First-principles data

- As2O3 (#62): r²SCAN+D4 computed smallest direct band-gap energy Eg,dir 3.15 eV; vs measured: As2O3 (monoclinic, P21/c): band gap 4.0 eV